r2SCAN+rVV10 predicts that Ni2PTe2 (P63/mmc) has a plasma energy of 5.03 eV, an rms electron group velocity at EF of 6.17 ×10⁵ m/s, an interconnect figure of merit ρλ of 12.6 ×10⁻¹⁶ Ω m², a smallest intraband plasma frequency of 1.36 eV, a ħω_p (max) of 6.09 eV and a best-axis ρλ of 8.68 ×10⁻¹⁶ Ω m².
DFT-r2SCAN predicts that MnAg6GeS8 (F-43m, #216) has a plasma energy of 1.80 eV, an rms electron group velocity at EF of 2.34 ×10⁵ m/s, an interconnect figure of merit ρλ of 37.7 ×10⁻¹⁶ Ω m² and a spin polarisation of the current of 43 %.
DFT-r2SCAN predicts that HfLaGe3 (P63/mmc, #194) has a plasma energy of 3.17 eV, an rms electron group velocity at EF of 6.25 ×10⁵ m/s, an interconnect figure of merit ρλ of 32.0 ×10⁻¹⁶ Ω m², a smallest intraband plasma frequency of 3.04 eV, a ħω_p (max) of 3.23 eV and a best-axis ρλ of 31.7 ×10⁻¹⁶ Ω m².
r2SCAN+rVV10 gives Ba4GeBr3 (P2/c, #13) a plasma energy of 2.52 eV, an rms electron group velocity at EF of 5.14 ×10⁵ m/s, an interconnect figure of merit ρλ of 40.7 ×10⁻¹⁶ Ω m², a smallest intraband plasma frequency of 2.33 eV, a ħω_p (max) of 2.72 eV and a best-axis ρλ of 35.1 ×10⁻¹⁶ Ω m².
r2SCAN+rVV10 gives V2Te3Se (C2/m) a plasma energy of 2.41 eV, an rms electron group velocity at EF of 3.41 ×10⁵ m/s, an interconnect figure of merit ρλ of 34.8 ×10⁻¹⁶ Ω m², a smallest intraband plasma frequency of 1.83 eV, a ħω_p (max) of 3.17 eV and a best-axis ρλ of 22.3 ×10⁻¹⁶ Ω m².
DFT-r2SCAN gives Ga2V2Zr (I4/mmm, #139) a plasma energy of 3.71 eV, an rms electron group velocity at EF of 4.27 ×10⁵ m/s, an interconnect figure of merit ρλ of 16.0 ×10⁻¹⁶ Ω m², a smallest intraband plasma frequency of 3.15 eV, a ħω_p (max) of 3.96 eV and a best-axis ρλ of 13.8 ×10⁻¹⁶ Ω m².
DFT-r2SCAN gives Sn3Au4MgBa2 (P-4m2, #115) a plasma energy of 4.19 eV, an rms electron group velocity at EF of 6.68 ×10⁵ m/s, an interconnect figure of merit ρλ of 20.1 ×10⁻¹⁶ Ω m², a smallest intraband plasma frequency of 3.59 eV, a ħω_p (max) of 4.46 eV and a best-axis ρλ of 17.6 ×10⁻¹⁶ Ω m².
DFT-r2SCAN gives Pt4Mg4Sr3 (Immm, #71) a plasma energy of 3.57 eV, an rms electron group velocity at EF of 5.67 ×10⁵ m/s, an interconnect figure of merit ρλ of 23.4 ×10⁻¹⁶ Ω m², a smallest intraband plasma frequency of 2.62 eV, a ħω_p (max) of 4.42 eV and a best-axis ρλ of 15.6 ×10⁻¹⁶ Ω m².